r2SCAN on r2SCAN+rVV10 geometries predicts that intact adsorbed N2O on bare RuAl(110) (coverage 1.00 per nm²) (remark: at best metastable, as a reacted form is lower) has a work function with the adsorbate of 5.28 eV.